We ran r²SCAN on the (010) surface plane of TiTaAl$_4$ (Amm2) (7.9 Å slab) and found that its mean density of states in a window of roughly ±0.2 eV centred on E$_F$ is 0.460 states/eV per atom. We ran GGA-PBEsol on the (11$\bar{2}$0) surface plane of BaPtZnGa (R3m) (4.4 Å slab) and found that its mean density of states in a window of roughly ±0.2 eV centred on E$_F$ is 0.727 states/eV per atom.